Simulation summary

- Si<sub>2</sub>N<sub>2</sub>O glass, reaction Si-N + H2S → Si-SH + H-N of one molecule with one Si-N bond, reacted structure, one 1.75 Å bond chosen as representative, attacked Si (1 O, 3 N), leaving N (3 Si, at 87° and 134° to the bond): r²SCAN+rVV10 (remark: a learned potential made the glass; the attacked bond doesn't fully break) net atomic charge on the attacked Si (Bader) 3.06 e, q<sub>Bader</sub>(leaving N) -1.97 e, Bader charge of the sulfur from the molecule -0.61 e, AIM charge on the hydrogen atom being transferred 0.46 e
- hafnon (HfSiO<sub>4</sub>), N on the O site (N<sub>O</sub>), M<sub>tot</sub> = 1 μ_B at q = +4, M<sub>tot</sub> = 2 μ_B at q = +3: DFT (r2SCAN) (remark: it has rearranged away from the named sites; the same atoms are lower as another defect; one charge is never the lowest (negative U); the spin is unsure; one vibration describes it poorly; from an extrapolated curve; such barriers missed their lab check, and real ones can be far lower) ΔE<sub>b</sub> for hole capture, q = +3 (classical, from potential energy curves along the configuration coordinate) 1.60 eV